DFT results

[DFT (r2SCAN)] HgSnBi2 [Fm-3m, cubic]: formation energy from the elements = 0.21 eV atom⁻¹
[DFT (LDA)] C4H4I2ZnN2 [C2/c, monoclinic] (remark: doubtful: it includes the strain energy of another functional's geometry): formation energy from the elements = -0.26 eV atom⁻¹